Simulation summary

| Compound | Case | Functional | Remark | Transition level above valence band of amorphous InGa3Zn2O8 (+1/-1) [eV] |
|---|---|---|---|---|
| interstitial hydrogen near the interface between amorphous HfO₂ and the underlying amorphous InGa₃Zn₂O₈ | 4.9 Å deep in the amorphous InGa₃Zn₂O₈ measured from interface #1, number of bonds: 1 to O for charge +1 e, 1 to Ga and 1 to Zn for charge -1 e | TASK | one site in one model; one charge is only metastable; the glass itself may hold the carrier; its depth differs with its charge; the same calculation in HSE06 missed its lab check | 2.90 |